DFT results

When one CO2 molecule in a-SiOC (9 at.% C, H-free, Si₄₂C₁₀O₆₄ supercell) (bottleneck geometry for a single cell: centre to nearest atom of the empty glass 2.43 Å, ring composition 9 Si and 9 O, shortest guest–glass separation C···O 2.52 Å) is calculated with PBE0-D3(BJ) on r2SCAN+rVV10 geometries (remark: not checked against measurements; the glass is a bond-switching model; for the intact gas, which may also react with the glass), the permeation barrier (highest point on the lowest-barrier path through the glass, relative to the free gas) is 0.21 eV and the ETS − E_min for diffusion (TS: highest point of the easiest path through the glass, min: lowest-energy site) is 0.66 eV.

When one Ar atom in SiO₂ glass of ordinary density modelled by the bond-switching method (bottleneck geometry for a single cell: centre to nearest atom of the empty glass 2.33 Å, ring composition 7 Si and 7 O, shortest guest–glass separation Ar···O 2.62 Å) is calculated with rev-vdW-DF2 on r2SCAN+rVV10 geometries (remark: the same calculation in r2SCAN+rVV10 missed its lab check on average over such films; the glass is a bond-switching model), the permeation barrier (highest point on the lowest-barrier path through the glass, relative to the free gas) is 1.04 eV and the ETS − E_min for diffusion (TS: highest point of the easiest path through the glass, min: lowest-energy site) is 1.15 eV.

When one CH4 molecule in amorphous SiCN:H dielectric whose H atomic fraction is 21% (represented by Si₄₆N₃₂C₂₆H₂₈) (passing through a ring of 11 Si, 5 C and 6 N at one cell's bottleneck, centered 1.82 Å from the nearest atom of the glass before gas insertion, closest approach H to H 1.73 Å) is calculated with r2SCAN on r2SCAN+rVV10 geometries (remark: not checked against measurements; the glass is a bond-switching model; for the intact gas, which may also react with the glass), the permeation barrier (highest point on the lowest-barrier path through the glass, relative to the free gas) is 1.28 eV.

We ran r2SCAN+rVV10 on one N2 molecule in Si₂₇C₁₈O₄₅H₅₄ model of porous organosilicate glass (SiCOH) with two methyls for every three silicon atoms (closest guest–host pair N···H at 2.81 Å, in one cell's bottleneck centred 2.56 Å from the nearest atom of the glass without the guest) (remark: not checked against measurements; the glass is a bond-switching model; a lower path may be missing; the top is approximate, as no saddle converged) and found that its permeation barrier (highest point on the lowest-barrier path through the glass, relative to the free gas) is -0.12 eV, its ETS − E_min for diffusion (TS: highest point of the easiest path through the glass, min: lowest-energy site) is 0.12 eV and its ZPVE contribution to the permeation energy barrier is 0.02 eV.

When one HF molecule in vitreous Si₄O₅N₂ is calculated with rev-vdW-DF2 on r2SCAN+rVV10 geometries (remark: not checked against measurements; a learned potential made the glass; for the intact gas, which may also react with the glass; in some cells the gas reacts beyond the saddle, or one of the path's saddles is unconfirmed, so the barrier may be too low, or the top is approximate, as no saddle converged), the energy barrier for permeation from the gas phase to the highest saddle point on the most favourable path through the glass, median across 5 simulation cells is 0.58 eV and the migration barrier from the lowest-energy site to the highest saddle point on the most favorable path through the glass, median across 5 simulation cells is 1.09 eV.

We ran PBE0-D3(BJ) on r2SCAN+rVV10 geometries on one Ne atom in Si₃₂P₄O₇₄ supercell representing PSG with Si/P = 8 (bottleneck geometry for a single cell: centre to nearest atom of the empty glass 2.25 Å, ring composition 6 Si and 6 O, shortest guest–glass separation Ne···O 2.46 Å) (remark: not checked against measurements; the glass is a bond-switching model; the top is approximate, as no saddle converged) and found that its permeation barrier (highest point on the lowest-barrier path through the glass, relative to the free gas) is 0.63 eV and its ETS − E_min for diffusion (TS: highest point of the easiest path through the glass, min: lowest-energy site) is 0.70 eV.

We ran r2SCAN on r2SCAN+rVV10 geometries on one triplet O2 molecule in amorphous SiCN:H dielectric whose H atomic fraction is 39% (represented by Si₃₆N₂₂C₂₈H₅₄) (in the ring of 13 Si, 10 C and 3 N atoms forming one cell's bottleneck, centered 1.84 Å from the closest atom of the undeformed glass, with a closest contact of 2.18 Å between O and H) (remark: not checked against measurements; the glass is a bond-switching model; the search can miss sites where the gas takes an electron or reacts) and found that its permeation barrier (highest point on the lowest-barrier path through the glass, relative to the free gas) is 0.45 eV and its ETS − E_min for diffusion (TS: highest point of the easiest path through the glass, min: lowest-energy site) is 0.53 eV.

When one Ne atom in OSG (SiCOH) with a Si-CH₂-Si to Si-O-Si ratio of 1:3 (Si₃₂C₁₆O₄₈H₃₂ cell) (in the ring of 8 Si, 2 C and 6 O atoms forming one cell's bottleneck, centered 2.15 Å from the closest atom of the undeformed glass, with a closest contact of 2.24 Å between Ne and H) is calculated with rev-vdW-DF2 on r2SCAN+rVV10 geometries (remark: not checked against measurements; the glass is a bond-switching model), the permeation barrier (highest point on the lowest-barrier path through the glass, relative to the free gas) is 0.45 eV and the ETS − E_min for diffusion (TS: highest point of the easiest path through the glass, min: lowest-energy site) is 0.53 eV.

When one H2 molecule in a-C:H with 36 at.% H (modeled as C₉₆H₅₄) (bottleneck site of one cell, centred 1.64 Å from the nearest atom of the original gas-free glass, encircled by 23 C ring atoms, nearest contact hydrogen to hydrogen at 1.73 Å) is calculated with rev-vdW-DF2 on r2SCAN+rVV10 geometries (remark: the same calculation in r2SCAN+rVV10 missed its lab check on average over such films; the glass is a bond-switching model), the permeation barrier (highest point on the lowest-barrier path through the glass, relative to the free gas) is 0.79 eV and the ETS − E_min for diffusion (TS: highest point of the easiest path through the glass, min: lowest-energy site) is 0.81 eV.

When one H2 molecule in SiOCN glass (H atomic fraction 11%, model stoichiometry Si₄₀O₄₀N₁₈C₁₀H₁₄) (at one cell's bottleneck, in a ring of 8 Si, 1 C, 2 N and 5 O atoms, centred 2.15 Å from the nearest atom of the undisturbed glass, closest contact H to H 2.09 Å) is calculated with rev-vdW-DF2 on r2SCAN+rVV10 geometries (remark: not checked against measurements; the glass is a bond-switching model; the top is approximate, as no saddle converged), the permeation barrier (highest point on the lowest-barrier path through the glass, relative to the free gas) is 0.08 eV and the ETS − E_min for diffusion (TS: highest point of the easiest path through the glass, min: lowest-energy site) is 0.23 eV.

When one Xe atom in amorphous SiO2 with one OH group to six Si (modelled as Si36O75H6) (at one cell's bottleneck, in a ring of 10 Si and 10 O atoms, centred 2.01 Å from the nearest atom of the undisturbed glass, closest contact Xe to O 2.88 Å) is calculated with PBE0-D3(BJ) on r2SCAN+rVV10 geometries (remark: not checked against measurements; the glass is a bond-switching model), the permeation barrier (highest point on the lowest-barrier path through the glass, relative to the free gas) is 1.91 eV and the ETS − E_min for diffusion (TS: highest point of the easiest path through the glass, min: lowest-energy site) is 2.36 eV.

When one Ar atom in sp²-bonded amorphous phase of BN (closest guest–host pair Ar···B at 2.32 Å, in one cell's bottleneck centred 2.09 Å from the nearest atom of the glass without the guest) is calculated with PBE0-D3(BJ) on r2SCAN+rVV10 geometries (remark: not checked against measurements; the glass is a bond-switching model; bonds of the glass change; counted from a lower form of the glass; one of the path's saddles is unconfirmed, so the barrier may be too low), the permeation barrier (highest point on the lowest-barrier path through the glass, relative to the free gas) is 4.21 eV and the ETS − E_min for diffusion (TS: highest point of the easiest path through the glass, min: lowest-energy site) is 4.40 eV.